DFT results

According to r2SCAN, delafossite CoPtO₂ has an energy of formation of -1.1 eV/atom.
According to HSE06, Cd₄In₆Sb₁₂Te (I-43m) has a calculated least direct gap of 1.44 eV.
According to perturbation theory (r²SCAN+U), AgCu3O2 (R-3m) (temperature: 600, bands: hse06, carriers: holes, doping: 19) has an electronic permittivity, as AMSET was given it of 6.9.
At the strained cells' levels (r²SCAN, without spin-orbit coupling) level, Zn2WO4 (C2/c) shows a holes' deformation potential of 3.6 eV.
At the an independent-particle absorption spectrum (r²SCAN, shifted to HSE06's gap) level, Si₃O₂F₆ (C2/c) shows a calculated height of the onset of absorption above the band gap of 0.00 eV, a birefringence at 589 nm of 0.603 and a refractive index at 589 nm of 1.61.
At the PBEsol level, the (10-10) facet of TiNiSb₂ (P-3m1) (NSP calculation) shows a work function of 4.7 eV.
At the DD-RSH-CAM level, AlTi₃Si₃O₁₂N (R3) shows a calculated band gap of 5.8 eV.
At the PBEsol level, ZnGa2GeN4 (I-42m) (temperature: 300) shows a lattice thermal conductivity along c at 300 K by the Boltzmann equation in PBEsol of 90.57 W/(m K).
At the HSE06 level, SrLaTiTaO₄N₂ (P2₁) shows a volume of 13 Å³/atom.
According to r²SCAN+U, Lu₃Ga₃Mo₂O₁₂ (Ia-3d) has a shear modulus of 70 GPa and a Young's modulus of 186 GPa.
At the GLLB-SC level, LiYZnAs₂ (P3m1) shows a calculated excess of the least direct gap over the band gap in GLLB-SC of 0.25 eV.
According to Boltzmann equation in r²SCAN+U, MgVO₂ (P4/mmm) (temperature: 300) has a mean width of the phonons, as a share of their frequency, in r2SCAN+U at 300 K of 0.8 % and a share of the lattice thermal conductivity that is tunnelling between modes at 300 K by the Boltzmann equation in r2SCAN+U of 1.51 %.